- amorphous SiO2 with 1.4 free OH per nm², ligand transfer O* + GeF4 → O-GeF3* + F*, which hands F to a top Si atom (originally bonded to 4 O), 1.45 nm² cell: r2SCAN+rVV10 (remark: one patch of a glass that a learned potential made; the site is in a strained three-membered ring; the surface is metastable, as it has a lower form) zero-point energy contribution to the adsorption energy prior to reaction 0.05 eV, change in zero-point energy from the separated reactants to the product 0.05 eV